First-principles data

Task: estimate the GGA-PBEsol result for CoNi3Si8 (P4/mmm, tetragonal).
Answer: near-Fermi-level density of states (DOS, window half-width ≈ 0.4 eV) 0.184 states/eV per atom

Q: What does GGA-PBE give for a freestanding sheet of SnSTe?
A: The near-Fermi-level density of states (DOS, window half-width ≈ 0.4 eV) is 0.405 states/eV per atom.

Q: What does GGA-PBE give for titanium at the hafnium position (next to 4 N and 2 O) in Hf5N5O2 (C2/m, monoclinic) (1 out of 15)?
A: The near-Fermi-level density of states (DOS, window half-width ≈ 0.4 eV) is 0.117 states/eV per atom.

Task: estimate the r²SCAN result for a neutral Te vacancy in PbSnSe2Te (R3m) (35-atom cell).
Answer: near-Fermi-level density of states (DOS, window half-width ≈ 0.4 eV) 0.465 states/eV per atom

Q: What does r²SCAN give for potassium at the barium position in CeMg2Si2-type BaPd2As2 (doped with 25% potassium)?
A: The near-Fermi-level density of states (DOS, window half-width ≈ 0.4 eV) is 0.550 states/eV per atom.

Task: estimate the GGA-PBEsol result for ordered W0.6Mo0.4Si2 (Fmmm, orthorhombic).
Answer: near-Fermi-level density of states (DOS, window half-width ≈ 0.4 eV) 0.123 states/eV per atom

Q: What does GGA-PBE give for a neutral zirconium vacancy (14-fold site) in ω-zirconium (P6/mmm, hexagonal) (simulation box of 36 atoms)?
A: The near-Fermi-level density of states (DOS, window half-width ≈ 0.4 eV) is 1.146 states/eV per atom.

Task: estimate the GGA-PBEsol result for rhenium at the tungsten position (next to 4 V and 4 W) in NbVW2 (P2/m, monoclinic) (doped with 12.5% rhenium).
Answer: near-Fermi-level density of states (DOS, window half-width ≈ 0.4 eV) 0.709 states/eV per atom

Task: estimate the r²SCAN result for HfZr3C2Si2 (Pm).
Answer: near-Fermi-level density of states (DOS, window half-width ≈ 0.4 eV) 0.273 states/eV per atom

Task: estimate the r²SCAN result for zirconium at the niobium position in ScTaNb2Re2 (Imm2, orthorhombic) (doped with 8.33% zirconium).
Answer: near-Fermi-level density of states (DOS, window half-width ≈ 0.4 eV) 0.490 states/eV per atom

Q: What does GGA-PBEsol give for a neutral missing nitrogen atom (site 3 of 4) in TiNb7N8 (Pmm2, orthorhombic) (simulation box of 32 atoms)?
A: The near-Fermi-level density of states (DOS, window half-width ≈ 0.4 eV) is 0.320 states/eV per atom.

Task: estimate the WC result for hafnium at the zinc position in β-brass (CuZn) (1 out of 16).
Answer: near-Fermi-level density of states (DOS, window half-width ≈ 0.4 eV) 0.334 states/eV per atom

Q: What does LDA give for Nb substituting for Ir in RuIrO4 (Cmmm) (1 in 4)?
A: The near-Fermi-level density of states (DOS, window half-width ≈ 0.4 eV) is 0.520 states/eV per atom.

Task: estimate the GGA-PBEsol result for MoRu2Co (P4/mmm, tetragonal).
Answer: near-Fermi-level density of states (DOS, window half-width ≈ 0.4 eV) 0.862 states/eV per atom

Q: What does GGA-PBEsol give for oxygen at the carbon position in Nb2CSn MAX phase (1 out of 8)?
A: The near-Fermi-level density of states (DOS, window half-width ≈ 0.4 eV) is 0.505 states/eV per atom.

Task: estimate the rVV10 result for titanium at the zirconium position (site 1 of 2) in HfZr2S2Se2Te2 (C2, monoclinic) (1 out of 6).
Answer: near-Fermi-level density of states (DOS, window half-width ≈ 0.4 eV) 0.229 states/eV per atom